First-principles data

At the RPBE level, a neutral germanium-site vacancy in Ge3N8Si3 [P-6] (28-atom supercell) (remark: doubtful: the moment doesn't fit the electron count, so bands are partly filled on this k-mesh) shows a theoretical maximum bandgap in the neighbourhood of the Fermi energy of 2.691 eV and a theoretical HOMO-LUMO energy gap ΔE_HL of 0.000 eV. According to hybrid DFT (HSE06), a 2D sheet of STe3W2 (remark: doubtful: the step to a band edge, which was taken from another method's bands, may not hold here) has a conduction band minimum below the vacuum level of 4.65 eV. At the DFT (r2SCAN) level, a neutral nitrogen-site vacancy (site 2 of 2) in orthorhombic magnesium silicon nitride (32-atom supercell) shows a theoretical maximum bandgap in the neighbourhood of the Fermi energy of 2.061 eV and a theoretical HOMO-LUMO energy gap ΔE_HL of 0.985 eV. When undoped MgSiN2 (Pna21) is measured, the band gap is 5.6 eV (X-ray emission and absorption). According to r2SCAN+rVV10, GaN4ScY2 [R3m] has an electron band mass of 0.33 m_0. At the DFT (PBE) level, a neutral hafnium-site vacancy (site 2 of 2) in hafnium titanate [Cm] (36-atom supercell) shows a theoretical maximum bandgap in the neighbourhood of the Fermi energy of 2.069 eV and a theoretical HOMO-LUMO energy gap ΔE_HL of 0.000 eV. In the lab, HfTiO4 (orthorhombic, Pbcn) shows an optical gap of 3.42 eV (film, as deposited, indirect allowed transition, XPS Hf:Ti 0.48:0.52, optical absorption). At the DFT (PBEsol) level, stannous sulfide(0 1 0) [Pnma] (6.0 Å thick layer) shows a surface formation energy of 0.49 J m⁻². At the DFT (PBEsol) level, the (100) surface of RuCoAl [I4mm] (7.1 Å film) shows a DOS spin polarization near E_F of -20.59 % and a maximum site-projected spin moment of 1.417 μB. At the WC level, GaIn3N4 [Cm] (remark: doubtful: the gap is so narrow that the bands may be crossed or inverted) shows a theoretical band-gap energy of 0.06 eV.